## hydroxylated α-cristobalite SiO2(101) (single silanols, 4.9 OH/nm²), C atom (in C8H14HfNO; bonded to 3 H and O) of the adsorbed product of the step O-Hf(C5H5)(NMe2)2* + MeOH → O-Hf(C5H5)(NMe2)(OMe)* + HNMe2 (earlier: HfCp(NMe2)3 binds at O-H and loses NMe2 as HNMe2), at a coverage of 0.61/nm²
HSE06 ΔSCF on r²SCAN+rVV10 geometries results
remark: not checked against measurements; the product may have lower forms
core-level C 1s binding-energy shift (relative to C bonded to 3 H and O in gaseous MeOH): -0.52 eV

## pristine ruthenium (0001) substrate, C atom (in C14H16Ru; bonded to H, 2 C and Ru, and to Ru of the surface) of reacted Ru(EtCp)2 (split into C14H16Ru (on Ru) and 2 × H (on Ru)), at a coverage of 0.99/nm²
PBEsol ΔSCF on r²SCAN+rVV10 geometries results
remark: not checked against measurements; other products may be lower
core-level C 1s binding-energy shift (relative to C bonded to H, 2 C and Ru in gaseous Ru(EtCp)2, 1.43, 1.43 and 2.18 Å from its heavy neighbours, after adding the adsorbate-free surface's work function): -0.14 eV

## pristine molybdenum (110) substrate, C atom (bonded to H and 2 C; one of 2 alike) of intact adsorbed MgCp2, at a coverage of 0.89/nm²
RPBE ΔSCF on r²SCAN+rVV10 geometries results
remark: not checked against measurements; partly dissociated, with a bond stretched by over 18%
core-level C 1s binding-energy shift (relative to C bonded to H, 2 C and Mg in gaseous MgCp2, after adding the adsorbate-free surface's work function): -1.19 eV